DFT results

Calculations on a single Cu adatom on one layer of pseudomorphic Rh on Ru(0001) with transition-state theory on PBEsol with r2SCAN+rVV10's prefactor (remark: not checked against measurements; the added element's arrangement is assumed) yield a jump rate per path along the easiest diffusion direction at 25 °C of 2.8e+10 s⁻¹ and a jump rate per path along the easiest diffusion direction at 100 °C of 6.6e+10 s⁻¹.